PW91 predicts that AgNiBiBr in R3m (at 4.5 GPa) has a volume of 22.1 Å^3/atom.